Computed values

Crystal  Symmetry  Case  Method  Electron affinity [eV]
LaNiSb  P63/mmc  (11-20) surface, 4.4 Å film  r2SCAN+rVV10  3.60
GdTe₂ (gadolinium ditelluride)  P4/nmm  (100)-oriented surface, 8.8 Å slab  HISS  4.63